| Compound | Symmetry | System | Method | Remark | Result |
|---|---|---|---|---|---|
| tetragonal BaLaRuO$_{4}$ | I4mm | - | HSE06 | doubtful: the run may have ended in a false, metastable or unconverged electronic or spin state | calculated band-gap energy 0.00 eV |
| monoclinic In$_{2}$GaAlP$_{3}$Sb | Cm | +2% (001) biaxial strain, out-of-plane dimension fixed | r2SCAN | - | strain energy E$_{s}$ 9.144 meV per atom; half-trace of the in-plane stress tensor (compression negative) 2.801 GPa |
| Mg3Zn2S5 | C2/m | - | r2SCAN | - | enthalpy of formation -1.28 eV atom⁻¹ |
| tetragonal Rb$_{2}$K$_{2}$OBr$_{2}$ | I4/mmm | - | r2SCAN | - | calculated minimum direct band gap 1.313 eV |
| monoclinic W$_{2}$SeS$_{2}$Te | Cm | +1% [001] uniaxial strain, lateral dimensions fixed | HSE12s | - | calculated band-gap energy 0.68 eV |
| trigonal WRe$_{3}$S$_{6}$Te$_{2}$ | P3m1 | - | PBEsol+SOC | - | density of states within about 0.4 eV of the Fermi energy 0.550 states/eV per atom; maximum spin magnetic moment on a single atom 0.181 μB; maximum magnitude of the site-projected orbital moment 0.081 μB |
| Rb2NbCl6 | Fm-3m | - | WC | - | density of states within about 0.2 eV of the Fermi energy 1.148 states/eV per atom |
| rhombohedral AuAlS$_{2}$ | R$\bar{3}$m | - | PBEsol | - | electron effective mass m* 0.30 m₀ |
| trigonal Ta$_{3}$NbN$_{2}$ | P3m1 | - | PBEsol | - | cell volume per atom 13.3 Å³ per atom |
| monoclinic K$_{2}$ThCu$_{2}$S$_{4}$ | C2/m | under biaxial strain of +1.5% in the (100) plane | r2SCAN | - | cell volume per atom 23.7 Å³ per atom |
| monoclinic Si$_{5}$GeP$_{6}$ | Cm | - | r²SCAN+D3(BJ) | - | mean Si–neighbor distance (4 nearest neighbors) 2.280 Å; mean Ge–neighbor distance (4 nearest neighbors) 2.339 Å |
| rhombohedral aluminum carbide | - | under biaxial strain of +1% in the (10$\bar{1}$0) plane | PET-OMAD-S (machine-learned potential) | - | average κ$_{L}$ at 300 K 19.17 W/m·K; κ$_{ph}$(300 K) perpendicular to the c axis 20.62 W/m·K; lattice thermal conductivity in the c direction at 300 K 16.28 W/m·K; κ$_{l}$,avg (300 K, no isotope scattering) 19.22 W/m·K |